Simulation summary

Task: estimate the r2SCAN meta-GGA result for Li substituting for Pd in Rh7Pd in Fm-3m (1 in 4).
Answer: cell length a 7.618 angstrom, mean dopant–neighbour distance over the 12 closest atoms 2.660 angstrom and ΔV/V (per-atom volumes) -0.736 %

Q: What does DFT (PBEsol) give for Ba4Ca8Al3Pb in Cm?
A: The mean atomic volume is 38.3 A^3/atom.

Task: estimate the PET-OMAD-S (machine-learned potential) result for Nb substituting for Ta (site 2 of 2) in Ta3Mo8 in C2/m (1 in 9).
Answer: energy of substitution 0.16 eV

Q: What does rVV10 give for Sb6S3Se2Te4 in Cm?
A: The mean atomic volume is 30.2 A^3/atom.

Q: What does r²SCAN+SOC give for a V_Mo× center in MoRu₄Al₃ in #139 (32 atoms per supercell) (remark: doubtful)?
A: The density of electronic states g(E) within roughly 0.4 eV on either side of the Fermi level is 0.616 states/eV per atom.

Task: estimate the DFT-LDA result for Y8Sn5Bi in I-4.
Answer: density of electronic states g(E) within roughly 0.4 eV on either side of the Fermi level 0.673 states/eV per atom

Task: estimate the SevenNet-l3i5 (machine-learned potential) result for MnFe₂Ni₉ in #65.
Answer: heat of formation -0.09 eV/atom

Task: estimate the M06 result for CrAuSe₄ in #10.
Answer: calculated maximum gap around the Fermi energy 1.427 eV, calculated E_LUMO − E_HOMO 1.427 eV and max. atomic spin moment ms 3.282 Bohr magnetons